Simulation summary

Within r2SCAN, HfMnCu2S4 in Fmm2, #42 is found to have a hole effective mass (harmonic mean over directions) of 1.495 mₑ, a shear modulus (VRH average) of 18.96 GPa, a Young's modulus (Voigt–Reuss–Hill average) of 52.46 GPa, a highest Γ-point phonon frequency of the simulation cell of 374.4 1/cm, a highest spin magnetic moment among all atomic sites of 4.279 μ_B and a polycrystalline Poisson's ratio ν (Hill average) of 0.383.